First-principles data

SevenNet-0 (machine-learned potential) gives Mn$_{2}$Fe (space group C2/m) a shear modulus (Hill average) of 80.63 GPa, a Young's modulus (Hill average) of 221.3 GPa, a Poisson's ratio (Hill average) of 0.372, a longitudinal speed of sound in a polycrystal of 6.792 km/s, a transverse speed of sound in a polycrystal of 3.067 km/s and an elastic Debye temperature of 467.2 K. HSE06 gives AuAg$_{5}$Zn$_{6}$ (space group C2/m) a calculated band gap of 0.0 eV. LDA gives the Ag$_{\mathrm{Cu}}$ defect in CuSn$_{2}$S$_{4}$ (space group I4$_{1}$/amd) (on 1 of 4 sublattice sites) a density of states within about 0.4 eV of the Fermi level of 0.379 states/eV per atom. r2SCAN gives the Cu$_{\mathrm{Ni}}$ defect (site 2 of 4) in Co$_{3}$PdNi$_{4}$ (space group R3m) (6.25% Cu-doped) a density of states within about 0.4 eV of the Fermi level of 1.034 states/eV per atom, a spin polarisation near the Fermi level of -71.94 %, a net spin moment of the cell of 34.19 μB and a largest spin moment on one atom of 2.057 μB. vdW-DF2 gives Pb substituting for Sn in SrSnO3 (space group R-3c) (1 in 8) a substitution energy of 2.4 eV. r²SCAN+SOC gives the Ca$_{4}$Pt$_{3}$(10$\bar{1}$1) surface (space group R$\bar{3}$m) (8.3 Å thick layer) (remark: doubtful: it includes the strain energy of another functional's geometry) a surface energy of 0.9 J/m². PBEsol predicts that SnSi5C2Ge4 (space group P1) has a density of states within about 0.4 eV of the Fermi level of 0.224 states/eV per atom. AM05 predicts that the Bi$_{\mathrm{Te}}$ defect (site 7 of 8) in ordered HgS$_{0.1}$Se$_{0.1}$Te$_{0.8}$ (space group P1) (on 1 of 16 sublattice sites) (remark: doubtful: the moment doesn't fit the electron count, so bands are partly filled on this k-mesh) has a net spin moment of the cell of 0.556 μB and a largest spin moment on one atom of 0.100 μB. r2SCAN gives the BaCaCdSb$_{2}$(100) surface (space group Cmc2$_{1}$) (7.1 Å thick layer) an ionization energy of 3.7 eV. PBEsol gives the ordered Mg$_{1.5}$Zn$_{1.5}$Ga(110) surface (space group Cmcm) (7.7 Å thick layer) a density of states within about 0.2 eV of the Fermi level of 0.383 states/eV per atom. PET-OMat-S (machine-learned potential) predicts that Ir$_{12}$CoNi$_{2}$ (space group I4/m) has a bulk modulus of 299 GPa. optB86b-vdW predicts that a sheet of GeBi2S4 (space group R-3m) (1 layer) has a hole mass (harmonic mean over directions) of 0.923 m_e.